Within PBEsol on rescaled r²SCAN geometries, an unsupported (11-20) film with a thickness of 0.4 nm, made of Ni2Al3 (P-3m1) (2 atomic layers, 300 K, current along [0001]) (remark: not checked against measurements) is found to have a ballistic conductance per unit width of 5.86 G₀/nm, a ballistic electrical conductance divided by cross-section area of 1.13 ×10¹⁵ S/m², a ratio of ballistic conductance per cross-sectional area to that of the bulk of 2.45 and a conductivity ratio σ/σ_bulk assuming equal, constant relaxation times of 1.74. A Ga atom (bonded to 4 O at 1.80 to 1.89 Å) (the 2nd highest in coupling of 3 such) in amorphous indium gallium zinc oxide with an atomic ratio of In:Ga:Zn = 2:1:2 (defect-free, quenched sample 6) was studied in r²SCAN with semicore states (remark: such values missed their lab check; a learned potential made the glass; the sign means little, as η is near 1), where its quadrupole interaction constant C_Q of the ⁷¹Ga nucleus equals 16.7 MHz. Within RPBE//rev-vdW-DF2, the reaction Ir(EtCp)(chd)* → Ir(cyclo[CH2CHCHCHCHCH])(EtCp)* + H* on Ir(111) precovered with 5.0 O per nm² (1.61 nm² cell, chd: 1,3-cyclohexadiene) (remark: any barrier to entering the layer is left out) is found to have an energy of the activated complex relative to the reactant in the gas phase of 0.64 eV. Within ωB97M-V/SMD//B3LYP-D4 with no outer waters and a literature proton hydration energy, the aqueous equilibrium [MoO2(C2HO4)2(H2O)] ⇌ [MoO2(C2H2O4)(C2O4)(OH)]⁻ + H⁺ (ligand, in any protonation state: oxalate) (remark: this method missed its lab check; the method's mean absolute error on like measurements is 4.1 log units) is found to have a −log₁₀ Ka (T = 25 °C) of -8.0 and a standard Gibbs free energy of reaction at 25 °C of -45.8 kJ mol⁻¹. Within DFT-LDA, ZrO2 with the monoclinic P21/c structure and dual cation substitution by Ca (3.12%) and W (3.12%) (stress-free, one quasi-random Zr30CaWO64 cell) is found to have a one third of the trace of the static dielectric tensor at fixed strain of 20.0, a lowest principal static κ at fixed strain of 16.2, an intermediate principal static dielectric constant at constant strain of 20.9 and a largest eigenvalue of the static dielectric tensor at fixed strain of 22.8. One impact of a neutral 50 eV Ar atom on Mo(110) surface with θ_O = 0.5 ML in threefold hollow sites and (2×1) order (incident along the normal, on a line that passes 0.97 Å from Mo 0.1 Å below the top and 1.70 Å from Mo at the top, slab at 0 K, depths below the host's highest atom, negative above it) was studied in r²SCAN molecular dynamics (remark: one trajectory, not a mean), where its potential energy change at 23 fs equals 25.88 eV, its potential energy change at 32.4 fs equals 17.39 eV, its potential energy change at 60 fs equals 22.97 eV, its potential energy change at 73.2 fs equals 23.39 eV, its potential energy change at 86.1 fs equals 26.80 eV and its potential energy change at 111.7 fs equals 32.23 eV. Within DFT (r2SCAN), the complex formed by Hf at the Al position and a missing Al atom in α-Al2O3 (charge -2) (remark: such values missed their lab check, which had only other elements) is found to have a ΔEB(Al 2p) w.r.t. perfect bulk (initial-state approx., 1 atom, 0.9 Å from defect center) of -0.64 eV, a ΔEB(Al 2p) w.r.t. perfect bulk (initial-state approx., 1 atom, 3.9 Å from defect center) of -1.15 eV, a ΔEB(Al 2p) w.r.t. perfect bulk (initial-state approx., 1 atom, 4.9 Å from defect center) of -1.00 eV and a ΔEB(Al 2p) w.r.t. perfect bulk (initial-state approx., 1 atom, 5.0 Å from defect center) of -1.40 eV. The complex formed by La at the Hf position and Nb at the Hf position in baddeleyite-type HfO2 (charge +1, spin 1/2, about C1 symmetry, nucleus: Hf with 7 O at 2.03 to 2.28 Å, 2.21 Å from the atom with the most spin) was studied in r²SCAN on HSE06 geometries, where its spin-up minus spin-down electron count in the atom's Voronoi cell equals 0.004 electrons. Within r²SCAN+rVV10, WCl5 on hydroxylated bixbyite In2O3(111) with 3.4 bridging OH per nm² (coverage 0.56 per nm², intact) (remark: not checked against measurements; the gap nearly closes, so it's sensitive to the cell and method; a bond of the surface opens) is found to have an adsorption energy, negative when adsorption is favourable of -3.74 eV. Within HSE06 on r²SCAN+rVV10 geometries, antipolar orthorhombic (Pbca) Hf0.5Zr0.5O2 with Sr on 3.12% of the cation sites and compensating vacancies on 1.56% of the O sites (clamped to the polar phase's (001) plane at +3% biaxial strain, in its own lowest orientation, one quasi-random Zr16Hf15SrO63 cell) (remark: not checked against measurements) is found to have a calculated VBM–CBM gap (counting any defect levels) of 5.47 eV. Within PBE0-D3(BJ)/SMD//B3LYP-D4, the aqueous cleavage of the Si-O bond of Si(OH)F2-OSiH3 (a cluster model of SiO2) by OH⁻ (2 further explicit waters, etchant at 1 mol/L, associative path) (remark: this method missed its lab check) is found to have a Gibbs energy change ΔG for forming the prereaction complex from the separated reactants at 25 °C of -48.1 kJ mol⁻¹, a free energy of TS1 with respect to the isolated reactants at 25 °C (Si–O formation with 2 H transfers) of 5.4 kJ mol⁻¹, a free energy ΔG of the reaction intermediate referenced to infinitely separated reactants (adduct, 25 °C) of -60.4 kJ mol⁻¹, a free energy of the second transition state (Si–O bond breaking) relative to the isolated reactants at 25 °C of -12.3 kJ mol⁻¹ and a Gibbs energy ΔG of the post-reactive complex relative to the reactants at infinite separation (25 °C) of -50.4 kJ mol⁻¹. Within DFT (r2SCAN), Ag on B's site in Al7BN8 (Cm) (an ordered alloy) is found to have a nearest-neighbour distance dNN of Ag (neighbour: N), charge -1 of 2.17 Å, an Ag displacement from the ideal lattice site, charge state -1 of 0.14 Å, a nearest-neighbour distance dNN of Ag (neighbour: N), charge -2 of 2.25 Å and an Ag displacement from the ideal lattice site, charge state -2 of 0.08 Å. Within RPBE//r²SCAN+rVV10, the removal of one surface atom as YF3(g) on fluorinated (111) surface of bixbyite Y2O3 with 3.1 bridging F atoms per nm², following adsorption of 4.1 HF per nm² (1.94 nm² cell) (remark: not checked against measurements; a rebuilt layer, which a real surface needn't reach; an upper bound) is found to have a removal energy at the easiest site found, with any ligands taken from the surface of 4.31 eV. gaseous HfCp(NH2)3 (name: triamido(cyclopentadienyl)hafnium) was studied in G0W0@ωB97X-D3(BJ)//ωB97X-D3(BJ) (remark: not checked against measurements), where its binding energy of the occupied level numbered 13 from the HOMO, degenerate sets counted once equals 22.6 eV, its binding energy of the occupied level numbered 14 from the HOMO, degenerate sets counted once equals 25.0 eV, its binding energy of the occupied level numbered 15 from the HOMO, degenerate sets counted once equals 27.1 eV and its binding energy of the occupied level numbered 16 from the HOMO, degenerate sets counted once equals 39.5 eV. Al on Ga's site next to Be on Ga's site in wurtzite GaN (P63mc) (charge -1) was studied in DFT (r2SCAN) (remark: such values missed their lab check), where its ΔEB(N 1s) w.r.t. perfect bulk (initial-state approx., 1 atom, 1.0 Å from defect center) equals -1.12 eV, its ΔEB(N 1s) w.r.t. perfect bulk (initial-state approx., 1 atom, 2.0 Å from defect center) equals -0.86 eV, its ΔEB(N 1s) relative to the perfect crystal (initial state, mean of 2 atoms 2.5 Å from the defect centre) equals -0.58 eV, its ΔEB(N 1s) relative to the perfect crystal (initial state, mean of 2 atoms 3.0 Å from the defect centre) equals -0.83 eV, its ΔEB(N 1s) w.r.t. perfect bulk (initial-state approx., 1 atom, 3.3 Å from defect center) equals -0.49 eV and its ΔEB(N 1s) w.r.t. perfect bulk (initial-state approx., 1 atom, 4.6 Å from defect center) equals -0.47 eV. Within ωB97M-V//ωB97X-D3(BJ), the gas-phase dissociation Sb(NEtMe)2(OH)⁺ → Sb(NEtMe)2⁺ + OH (remark: not checked against measurements) is found to have a dissociation energy at 0 K of 2.44 eV.